First-principles data

Q: What does LAK on r2SCAN geometries give for a Zn atom (bonded to 4 O; 3.93 Å from the defect) at interstitial H (charge -1; as a hydroxyl; nearest metals Zn at 2.3 Å, Ga at 2.4 Å, Ga at 2.5 Å, Ga at 2.7 Å and Ga at 2.8 Å) in amorphous oxide of Ga and Zn in the atomic ratio 2:1 (remark: such values missed their lab check; a learned potential made the glass; metals trap two of the electrons; includes a lasting rearrangement of the glass)?
A: The ⁶⁷Zn NQCC (C_Q) is 35.2 MHz.

Task: estimate the r²SCAN result for an In atom (bonded to 6 O at 2.09 to 2.29 Å) in amorphous oxide of In and Ga in the atomic ratio 1:1 (melt-quench model no. 8, without defects) (remark: such values missed their lab check, which had only other elements; a learned potential made the glass).
Answer: ¹¹⁵In NMR quadrupolar coupling parameter C_Q -136 MHz and quadrupolar asymmetry 0.41

Task: estimate the binary-encounter-Bethe (BEB) theory on G0W0 levels//ωB97X-D3(BJ) result for gaseous Zr(NH2)2(NMe2)2 (name: diamidobis(dimethylamido)zirconium) (remark: not checked against measurements).
Answer: total electron-impact ionization cross section at 70 eV 29.1 Å², total electron-impact ionization cross section at 100 eV 28.2 Å², total electron-impact ionization cross section at 200 eV 22.3 Å², total electron-impact ionization cross section at 500 eV 13.0 Å² and total electron-impact ionization cross section at 1000 eV 7.90 Å²

Q: What does r2SCAN+rVV10 on r2SCAN geometries give for brittle cleavage parallel to the (10-10) crystallographic plane of Pd2Si (P-62m) (Fe2P structure type, 1.49 Å gap between the cut planes, mixed Pd/Si termination on one side, pure Pd on the opposite side) (remark: not checked against measurements; may depend on the slab's thickness; the slab may have begun to change phase, so it may depend on the thickness)?
A: The ideal work of separation to form two surfaces relaxed with (1×1) periodicity is 3.71 J m-2.